{"formula": "non-crystalline In0.67Ga0.17Al0.16O1.5", "xc": "DFT-r2SCAN", "remark": "a learned potential made the glass", "static relative permittivity εr": 13.6}
{"formula": "amorphous As50Sb12Se38", "xc": "DFT-r2SCAN", "remark": "a learned potential made the glass", "static relative permittivity εr": 15.6}